pair of neutral He and B atoms in vacuum, collision: head-on, energy: CM frame, electronic state: lowest found / scalar-relativistic r2SCAN (remark: not checked against measurements) / r_min at 1000 eV 0.0920 angstrom